Fe5Pt4 [I4/mmm] | EAM (force field) | Voigt–Reuss–Hill shear modulus: 48.31 GPa | Young's modulus (Voigt–Reuss–Hill average): 133.7 GPa | elastic stiffness coefficient c$_{11}$: 287.2 GPa | elastic stiffness coefficient c$_{12}$: 95.13 GPa | elastic stiffness coefficient c$_{13}$: 175.5 GPa | elastic stiffness coefficient c$_{33}$: 268.2 GPa
NbMo [Pm$\bar{3}$m, no. 221] | PET-OMAD-S (machine-learned potential) | Voigt–Reuss–Hill shear modulus: 56.79 GPa | Young's modulus (Voigt–Reuss–Hill average): 155.7 GPa | elastic stiffness coefficient c$_{11}$: 320.2 GPa | elastic stiffness coefficient c$_{12}$: 141.9 GPa | elastic stiffness coefficient c$_{44}$: 41.66 GPa | Poisson's ratio (Voigt–Reuss–Hill average): 0.371